Calculated properties

Compound, Space group, Case, Functional, Remark, Result
CH3CH2OH* + O* → CH3CH2O* + OH* over Mo(110) at an O precoverage of 10.7 per nm², -, supercell area of 1.12 nm², harmonic transition-state theory on rev-vdW-DF2, "this method missed its lab check on clean surfaces' barriers; the layer has a lower arrangement that the search missed; the layer rearranges into a higher form than its reference, and a lower one may exist", "log10 of the forward rate constant in s⁻¹ (200 °C, per site at unit coverages) 6.8; log10 of the forward rate constant in s⁻¹ (300 °C, per site at unit coverages) 7.8; log10 of the forward rate constant in s⁻¹ (400 °C, per site at unit coverages) 8.5; log10 of the backward rate constant in s⁻¹ (300 °C, per site at unit coverages) 2.4"
"Ce-doped MgZnO2 (Pmc2₁), 12.5% Ce_Zn, 2.6×10²¹ cm⁻³", -, "atomically ordered alloy, neutral dopants on a regular lattice, r2SCAN cell of the dopant-free crystal, SOC off", DFT-r2SCAN, "not checked against measurements; dopant states pin the Fermi level, so the carrier count is an estimate", shift on doping of the lowest level into which the valence band edge splits (majority spin) -0.478 eV; spectral weight of the lowest level into which the valence band edge splits (majority spin) 8 %; shift on doping of the second-lowest level into which the valence band edge splits (majority spin) -0.097 eV; spectral weight of the second-lowest level into which the valence band edge splits (majority spin) 77 %
BN, F-43m, "Cu on B's site, net spin 1 μB at charge -1 and 0 μB at charge -2", r²SCAN + one-dimensional multiphonon theory with HSE06 coupling, "other routes probably dominate; such values missed their lab check badly, and real capture can be far faster", direct multiphonon capture cross-section at 300 K (electron capture at charge -1) 5.8e-23 cm²
monoclinic HfO2, P21/c, "Ba on Hf's site next to W on Hf's site, charge +1, spin 1/2, about C1 symmetry, nucleus: W with 7 O at 1.79 to 2.25 Å, part of the defect, 4.68 Å from the atom with the most spin", r²SCAN on HSE06 geometries, "transition-metal guests' couplings missed their lab check; a lower, rearranged state exists; the isotropic part lacks core polarization; in a test radical the isotropic part was over 25% off the all-electron value", axial ¹⁸³W hyperfine coupling b (A∥ = a + 2b) 0.04 MHz
"a 2-atom Co cluster on Si(100)-(2×1), with one Cl on each dimer atom", -, "lowest form found, including any reaction with the surface", r²SCAN+rVV10, "this method missed its lab check; an atom lies within the surface; the lowest form lies wholly beneath the top layer; it reacts with the surface, and a lower structure may well be missing", binding energy per atom against isolated adatoms (positive if bound) 0.30 eV; binding energy per atom against free atoms (positive if bound) 3.78 eV
reaction Ti(N(CH3)2)3(Cp)* → Ti(N(CH3)2)2(Cp)* + N(CH3)2* on Si-terminated C54-TiSi2(111) precovered with 8.8 Cl per nm², -, supercell area of 1.82 nm², harmonic transition-state theory on RPBE//rev-vdW-DF2, "the surface itself rearranges; the layer rearranges into a lower form than its reference; an adsorbed state may be short-lived; counts from the reactant's rearranged layer; the top may be too high, as its layer is in a higher form than the reactant's; may include a further rebuilding of the surface; may be too fast, as any rise to the separated fragments isn't counted; the reactant is unbound in this method, so this means little", log10 of the forward rate constant in s⁻¹ (200 °C) -16.9; log10 of the forward rate constant in s⁻¹ (300 °C) -12.1; log10 of the forward rate constant in s⁻¹ (400 °C) -8.8
SiH3N(CH3)2* → SiH2N(CH3)2* + H* step on Si-terminated NiSi2(111) at a PF3 precoverage of 1.7 nm⁻², -, supercell area of 1.15 nm², rev-vdW-DF2, "this method missed its lab check on clean surfaces' barriers; the barrier may be too high, as the path starts above the reactants' lowest state; the saddle has no imaginary mode on a rigid slab", "energy of the transition state less that on the clean surface, both relative to the gas -0.14 eV"
amorphous indium zinc oxide with an atomic In:Zn ratio of 1:1, -, "Zn atom (bonded to 4 O; 3.73 Å from the defect) at an O vacancy (charge 0; the missing O was bonded to 1 In and 2 Zn; nearest metals Zn at 1.4 Å, Zn at 1.7 Å, In at 1.9 Å, Zn at 3.4 Å and Zn at 3.5 Å)", DFT-r2SCAN, not checked against measurements; a learned potential made the glass; with the core hole its sign may differ, initial-state Zn 1s binding-energy shift (relative to its element's mean in the defect-free film) -0.01 eV; initial-state Zn 1s binding-energy shift (relative to the same atom without the defect) -0.08 eV
SiO2 on Si0.5Ge0.5(001) pseudomorphic to Si, -, "Si dangling bond (backed by two Si and one Ge, a centre of the Pb family) near the interface, 0.9 Å into the Si0.5Ge0.5 from interface 1, total charge 0, reaction: Si• + H2O → Si-OH + H", DFT-r2SCAN, "one path at one site in one model; the bonds that change differ from those named; the released atom ends up bonded, not free; may include a change elsewhere in the stack; the reactants have a lower arrangement; only H's modes are counted; not checked against measurements", zero-point correction to the forward barrier (with hydrogen) -0.189 eV; zero-point correction to the forward barrier (with deuterium) -0.134 eV; zero-point correction to the reverse barrier (with hydrogen) -0.091 eV; zero-point correction to the reverse barrier (with deuterium) -0.065 eV; zero-point correction to the reaction energy (with hydrogen) -0.098 eV; zero-point correction to the reaction energy (with deuterium) -0.069 eV
alpha-Al2O3, R-3c, "C–Zr defect pair (C_O–Zr_Al), C1 geometry, q = +1", HSE06 at r²SCAN's lattice, -, "bond length C-O (at the defect, 80-site cell, one k-point) 1.649 Å"
zero-bias MIM junction of FE Hf0.5Zr0.5O2(001) (Pca2_1) with Mo(110) on both sides, -, "8 cation planes thick, ordered alloy, bcc Mo strained to fit the film, abrupt single-domain model, polarization counted from cubic fluorite, with Mo in place of all the outermost cations and 1 O added for each outermost cation at its top interface, polarized away from the top interface, planes counted from the interface that the polarization points away from", r²SCAN+rVV10, not checked against measurements; the film became distorted at an interface, out-of-plane polar cation-anion offset in cation plane 7 0.22 Å
"I atom transfer from adsorbed SiClI to the Si-terminated Mo5Si3(110) surface, leaving SiCl*", -, -, rev-vdW-DF2, -, Si-I distance in the transition state (breaking bond) 2.76 Å; magnitude of the transition state's imaginary frequency (rigid slab) 44 cm-1; net Bader charge on the adsorbate in the transition state -0.31 e; zero-point correction to the forward barrier -0.01 eV
wurtzite GaN, P63mc, "Fe on Ga's site next to Li on Ga's site, charge 0, spin 5/2, about C1 symmetry, nucleus: Li with 4 N at 1.93 to 2.30 Å, part of the defect, 3.17 Å from the atom with the most spin", DFT-HSE06, "the ground state is unsure; may be spin-contaminated; the sign means little, as η is near 1", quadrupole coupling eQVzz/h of ⁷Li 0.31 MHz; field-gradient asymmetry η 0.96
InP, -, "C–C defect pair (C_P–C_P), charge +1, spin 1/2, about Cs symmetry, nucleus: In with 3 P at 2.56 to 2.63 Å and 1 In at 3.08 Å, 4.02 Å from the atom with the most spin", DD-PBE0 on HSE06 geometries, this charge is never the stable one, net spin on the atom (in its Voronoi cell) 0.064 electrons
NH2-functionalized reconstructed α-cristobalite SiO2(101) after adsorbing 3.7 HF per square nanometre, -, "reaction HF(g) → HF(surface, split or whole), 1.63 nm² supercell", HSE06//r²SCAN+rVV10, "not checked against measurements; the surface is metastable, as it has a lower form", mean reaction energy (from zero up to this coverage) -1.07 eV; mean reaction energy (from 2.5 per nm² up to this coverage) -0.95 eV
Si3H8 adsorbed on Si-terminated PtSi(011) (axes b < a < c) carrying 5.1 preadsorbed F per nm², -, supercell area of 1.58 nm², rev-vdW-DF2, this method missed its lab check on clean surfaces; it may split as it lands, adsorption energy (negative if bound) -0.52 eV; change in adsorption energy from the clean surface (positive if weaker) -0.03 eV
H2O2 + Ge(OH)3(NHGeH3) → Ge(OH)3(OOH) + GeH3(NH2) (in water), -, "1 mol dm⁻³ in pure water, undissociated forms, no explicit solvent", PBE0-D3(BJ)/SMD//B3LYP-D4, checked against only a few measurements, Gibbs energy of reaction at 25 °C 8.3 kJ/mol
molecular O2 at an interstitial site in a-Ga-Zn-O (Ga:Zn atomic ratio 5:1), -, "void-adjacent site where it sits as triplet O2 in charge state 0, neither O bonded to a metal", DFT-r2SCAN, "a learned potential made the glass; not checked against measurements, and a related check on crystals missed; one site in one model", effective correlation energy U 0.62 eV
"ZrO2:Ce (Pca2₁, Ce on 12.5% of cation sites)", -, "epitaxially strained to the (111) plane of the polar phase at +2% biaxial strain, in its own lowest-energy orientation, single Zr28Ce4O64 SQS", r²SCAN+rVV10, -, mean Bader charge of Ce 2.41 e; mean Bader charge of Zr 2.69 e; mean Bader charge of O -1.33 e
α-NbO2, I41/a, Li interstitial defect (Li_i), DFT-r2SCAN, -, Bader charge of the Li atom (defect charge +1) 0.88 e
amorphous indium zinc oxide with an atomic In:Zn ratio of 2:1, -, "In atom (bonded to 6 O; to 5 O without the defect; 3.46 Å from the defect) at an O vacancy (charge 0; the missing O was bonded to 1 In and 2 Zn; nearest metals Zn at 1.7 Å, In at 1.8 Å, Zn at 2.4 Å, In at 3.5 Å and In at 3.5 Å)", DFT-r2SCAN, not checked against measurements; a learned potential made the glass; includes a lasting rearrangement of the glass; with the core hole its sign may differ, initial-state In 1s binding-energy shift (relative to its element's mean in the defect-free film) 0.34 eV; initial-state In 1s binding-energy shift (relative to the same atom without the defect) -0.08 eV
perovskite (SrTiO3)_8 containing 4 substitutional Ca at Sr positions, -, "epitaxial (111) film, in-plane biaxial strain of -2%, single quasirandom supercell with P1 symmetry, a ≤ b ≤ c in pseudocubic notation", DFT (LDA), not checked against measurements, lattice constant a 3.781 Å; lattice constant b 3.785 Å; lattice constant c 3.793 Å; volume per formula unit 54.25 Å³
HfZrO4, Pc, "Sc on Hf's site next to interstitial H, polar orthorhombic phase, Hf and Zr in alternate (001) planes, charge 0, atom: Sc with 7 O at 2.10 to 2.27 Å and 1 H at 2.37 Å, part of the defect", HSE06 ΔSCF on r²SCAN geometries, "such values missed their lab check, which had only other elements", core-level Sc 2p binding-energy shift (relative to Sc on Hf's site at charge -1) 0.19 eV
dissociation of adsorbed AlCl3 into adsorbed AlCl2 and Cl on the Al/Ru-terminated RuAl(110) surface, -, -, harmonic transition-state theory on RPBE//rev-vdW-DF2, it probably has a faster way to split, "log10 of the forward rate constant in s⁻¹ (200 °C) 10.9; log10 of the forward rate constant in s⁻¹ (300 °C) 11.2; log10 of the forward rate constant in s⁻¹ (400 °C) 11.5; log10 of the backward rate constant in s⁻¹ (300 °C, per site at unit coverages) 11.2; log10 of the reaction probability per collision from the gas (300 °C) 0.0"
gaseous SiOCl(OH), -, name: chloro(hydroxo)oxosilicon, binary-encounter-Bethe (BEB) theory on G0W0 levels//ωB97X-D3(BJ), not checked against measurements, total electron-impact ionization cross section at 100 eV 9.10 Å²; total electron-impact ionization cross section at 200 eV 7.46 Å²; total electron-impact ionization cross section at 500 eV 4.49 Å²; total electron-impact ionization cross section at 1000 eV 2.74 Å²
cluster of 4 Sn atoms on Ag(111), -, lowest-energy flat-lying configuration, r²SCAN+rVV10, -, shortest Sn-Sn distance within the cluster 2.99 Å; shortest distance to a surface Ag atom 2.84 Å; net Bader charge on the cluster 0.60 e; net Hirshfeld spin moment on the cluster 0.0 μB; adhesion energy against the free cluster frozen in this shape (positive if bound) 5.60 eV
CH3CHCHC adsorbed on the Ir(100) surface, -, -, r²SCAN+rVV10//rev-vdW-DF2, the same calculation in rev-vdW-DF2 missed its lab check, formation energy (against CH4(g) and H2(g)) 2.73 eV
ZrSiO4, I41/amd, "F–vacancy defect pair (F_O–V_Si), charge 0, spin 1/2, about Cs symmetry, nucleus: Si with 4 O at 1.62 to 1.63 Å, 3.38 Å from the atom with the most spin", DFT-HSE06, -, net spin on the atom (in its Voronoi cell) 0.000 electrons
gas-phase protolysis ScCp2Cl + CH3OH → Sc(CH3O)Cp2 + HCl, -, -, ωB97M-V//ωB97X-D3(BJ), this method missed its lab check on transition metals' reaction enthalpies, reaction enthalpy at 298 K 52.1 kJ/mol; Gibbs energy of reaction at 100 °C and 1 bar 60.7 kJ/mol; Gibbs energy of reaction at 200 °C and 1 bar 63.2 kJ/mol; Gibbs energy of reaction at 300 °C and 1 bar 65.7 kJ/mol; Gibbs energy of reaction at 400 °C and 1 bar 68.1 kJ/mol
zircon-type HfSiO4, -, "F–La defect pair (F_O–La_Hf), charge 0, atom: Hf with 7 O at 2.06 to 2.34 Å and 1 F at 2.43 Å, 2.4 Å from the defect", DFT-r2SCAN, -, Bader charge of Hf (ground state) 2.73 e; change in the Bader charge of Hf (from the perfect crystal) -0.01 e
"AlI3 on Cp-covered NiAl(110) (mixed Al/Ni termination, initially 3.7 Cp ligands per nm²)", -, supercell area of 1.64 nm², optB88-vdW//rev-vdW-DF2, the same calculation in rev-vdW-DF2 missed its lab check on clean surfaces; an adsorbed state may be short-lived; it may split as it lands, adsorption energy (negative if bound) -1.70 eV
GaAs, -, "Be–Sn defect pair (Be_Ga–Sn_Ga), q = 0, point group Cs", HSE06 at r²SCAN's lattice, -, "mean distance from Be to 4 As neighbours (for the defect's Be, 64-site cell, one k-point) 2.283 Å"